First-principles data

Q: What does r²SCAN with HSE06 band edges give for CuPN2 (I-42d)?
A: The p-type limit of EF − EV is -1.39 eV and the n-type pinning energy below the conduction band minimum is 2.33 eV.

Task: estimate the r²SCAN with HSE06 band edges result for PbAs₂O₆ (No. 162).
Answer: p-type limit of EF − EV 0.61 eV and n-type pinning energy below the conduction band minimum 1.03 eV